Calculated properties

formula; space group; case; theory; remark; result
fluorinated wz-ZnO(101̄0), 11.9 F nm⁻²; -; ligand transfer F* + CH3COOH → CH3COO* + HF, which hands CH3COO to a top Zn atom (originally bonded to 4 F and 1 O), 1.34 nm² surface cell; r²SCAN+rVV10; the surface is metastable, as it has a lower form; "change in zero-point energy from the adsorbed state to the transition state -0.03 eV; ZPE correction to the transition-state energy (vs. separated reactants) 0.00 eV; zero-point energy change upon adsorption prior to reaction 0.03 eV; zero-point contribution to the reaction energy with reactants and products both at infinite separation -0.08 eV"
otherwise clean AlN(10-10); -; "reaction In(CH3)2* + H* → InCH3* + CH4(g) (elimination from an adsorbed fragment; the group's CH3 leaves with the other site's H) at two bonded surface atoms (Al-H and N-In(CH3)2), 1.23 nm² cell"; HSE06-D3(BJ)//r²SCAN+rVV10; "not checked against measurements; a higher saddle may lie on the way; the forward barrier counts from a state in which a bond has already changed; the saddle covers only a later part of the step; the surface rearranged as it relaxed"; E_a from the initial state of the path 1.45 eV
hexagonal La2O3; P-3m1; Zn on La's site, charge +1, spin 1, about Cs symmetry, nucleus: O with 5 La at 2.70 to 2.78 Å and 4 O at 2.95 to 3.11 Å, with the most spin, mean of 2 alike; DD-PBE0 on HSE06 geometries; a lower, rearranged state exists; "¹⁷O A_iso -19.1 MHz; electron–nuclear dipolar coupling constant T for ¹⁷O (A∥ = A_iso + 2T) -62.2 MHz; C_Q(¹⁷O) -15.7 MHz; site spin magnetisation (Voronoi-cell integration) 0.877 electrons"
gaseous Ni(Me-amd)2; -; name: bis(N,N'-dimethylacetamidinato)nickel; B2GP-PLYP-D3(BJ)//ωB97X-D3(BJ); -; triplet energy relative to the singlet (without ZPE) 0.37 eV
hydroxylated α-cristobalite SiO₂(101) (single silanols, 4.9 OH/nm²); -; "surface O atom (bonded to Si, and to Cu of the adsorbate; 0.3 Å below the adsorbate-free surface's top heavy atom) beside the adsorbed product of the step O-Cu(hfac)* + N2H4 → O-Cu(NHNH2)* + Hhfac (earlier: Cu(hfac)2 binds at O-H and loses hfac as Hhfac), adsorbate coverage of 0.61 per nm²"; r²SCAN on r²SCAN+rVV10 geometries; the product may have lower forms; "ground-state Bader charge of O -1.46 e; final-state Bader charge of O, including the core-hole charge -0.84 e"
amorphous SiO₂ capacitor with W(110) electrodes and 1.8 excess O atoms per nm²; -; "O atom (bonded to 2 Si at 1.62 to 1.65 Å with an angle of 141°; 1.9 Å from the defect's centre; 3.3 Å into the amorphous SiO2 from the electrode's outer plane) at an O vacancy (1.7 Å into the amorphous SiO2 from the electrode's outer plane) in a stack"; LAK ΔSCF on r²SCAN geometries; "atoms' shifts narrowly missed their lab check; one small model of the interface; the stack has a lower, rebuilt form; the shift's zero is unsure by a few tenths of an eV"; O 1s CLS vs. the mean BE 3–5.5 Å from the metal in defect-free a-SiO₂ -0.68 eV
monoclinic ZrO2; P21/c; Pt on Zr's site, net spin 1 μB at charge -3 and 0 μB at charge -4, in a metastable form at charge -4; hybrid DFT (HSE06); "one charge is never the lowest (negative U); it has rearranged away from the named sites; the host also self-traps holes; such barriers missed their lab check, and real ones can be far lower"; ΔE_b for h⁺ capture (Marcus), initial charge state -4 1.58 eV
an O vacancy near the interface of Al2O3 on Al0.25Ga0.75N(0001); -; 0.8 Å into the amorphous Al2O3 from interface 1, the Ga face, (0001), of Al0.25Ga0.75N against Al2O3, at a site bonded to 2 Al + 1 Ga; HISS; "one site in one model; a lower structure may be missing; the same calculation in HSE06 missed its lab check"; thermodynamic charge-state transition energy (+2/0) from the valence band top of Al₀.₂₅Ga₀.₇₅N 2.66 eV
the reaction CH2CH(CH)O* → CHCH(CH)O* + H* on Ir(100); -; -; harmonic transition-state theory on r²SCAN+rVV10//rev-vdW-DF2; the same calculation in rev-vdW-DF2 missed its lab check on barriers; "decadic logarithm of the forward rate coefficient in s⁻¹ at 200 °C 7.1; decadic logarithm of the forward rate coefficient in s⁻¹ at 300 °C 8.2; decadic logarithm of the forward rate coefficient in s⁻¹ at 400 °C 9.0; log10 of the reverse rate constant in s⁻¹ at 300 °C, per site at unit coverages 6.1"
c-boron nitride; -; Co-on-B substitution, total magnetic moment 1 μB for q = +1 and 2 μB for q = 0; HISS + one-dimensional multiphonon theory with HSE06 coupling; "from an extrapolated curve; such values missed their lab check badly, and real capture can be far faster"; hole capture cross-section σ_p at room temperature via direct multiphonon emission, defect charge q = 0 before capture 1.3e-16 cm²
diamond cubic silicon; Fd3̄m, cubic; complex formed by Pt at a substitutional site and S at a substitutional site, total magnetic moment 0 μB for q = +2 and 1 μB for q = +1; hybrid DFT (HSE06); such barriers missed their lab check, and real ones can be far lower; "E_b (Marcus), electron capture, q = +2 1.11 eV; classical hole capture barrier at charge +1 from the configuration coordinate diagram 0.06 eV; ΔE_b for h⁺ capture (Marcus), initial charge state +1 0.06 eV"
the reaction MoO2Br2* → MoO2Br* + Br* on Si-terminated tetragonal MoSi2(112) precovered with 6.5 Br per nm²; -; 1.24 nm² cell; r²SCAN+rVV10//rev-vdW-DF2; "the same calculation in rev-vdW-DF2 missed its lab check on clean surfaces' barriers; the layer has a lower arrangement that the search missed; the surface itself rearranges; no saddle, and the path may rise further"; maximum energy along the proposed reaction path, relative to the gas-phase reactant -1.50 eV
conversion of aqueous [Hf(HPO₄)(H₂O)₆]²⁺ to [Hf(H₂PO₄)₂(H₂O)₆]²⁺ by uptake of one H₃PO₄; -; ligand, in any protonation state: phosphate; ωB97M-V/SMD//B3LYP-D4 with 12 explicit outer waters; not checked against measurements, and ωB97M-V/SMD's mean absolute error on binding constants is 2.5 log units; "base-10 logarithm of the equilibrium constant at 25 °C 1.3; standard Gibbs free energy of reaction at 25 °C -7.6 kJ mol⁻¹"
amorphous In-Ga oxide (In:Ga = 1:5); -; "O atom (bonded to 1 In and 3 Ga; to 2 In and 1 Ga without the defect; 3.77 Å from the defect) at an O vacancy (charge +2; the missing O was bonded to 3 Ga; nearest metals Ga at 1.8 Å, Ga at 1.9 Å, Ga at 3.3 Å, Ga at 3.5 Å and Ga at 3.6 Å)"; DFT (r2SCAN); "not checked against measurements; a learned potential made the glass; includes a lasting rearrangement of the glass; without the cell's charged background, about 0.2 eV higher per unit of positive charge; with the core hole its sign may differ"; "initial-state chemical shift of the O 1s binding energy from its mean in the defect-free film 0.58 eV; O 1s BE shift (initial state only, same atom, defective minus pristine) 1.17 eV"
NiCl adsorbed on Al/Ni-terminated NiAl(110) precovered with 7.5 CH3 per nm²; -; 0.94 nm² cell; r²SCAN+rVV10//rev-vdW-DF2; "the same calculation in rev-vdW-DF2 missed its lab check on clean surfaces; the layer rearranges into a lower form than its reference; an adsorbed state may be short-lived"; "formation energy relative to Ni(s), HCl(g) and H₂(g) -0.55 eV; ΔE_ads relative to the clean surface (positive = weaker adsorption) -0.16 eV"
bare (101̄0) face of beta-Si₃N₄; -; "C atom (in C5H7O2; bonded to O and 2 C; one of 2 alike) of reacted acetylacetone (enol) (split into C5H7O2 (on Si) and H (on N)), adsorbate coverage of 0.76 per nm²"; r²SCAN+rVV10; other products may be lower; "d(C–O) 1.31 Å; d_min(C–C) 1.39 Å; largest bonded C–C distance 1.48 Å; height along the surface normal, measured from the adsorbate-free slab's topmost heavy atom 2.8 Å"